r2SCAN+rVV10 gives AuGe2S2 (#12) an electrons per atom (filled shells, Au 5d) of 9.6, a band centre from the Fermi level (filled shells, Au 5d) of -4.57 eV, an electrons per atom (filled shells, Ge 4s) of 1.5, a band centre from the Fermi level (filled shells, Ge 4s) of -8.36 eV, an electrons per atom (filled shells, Ge 4p) of 2.4 and an electrons per atom (filled shells, S 3p) of 4.4.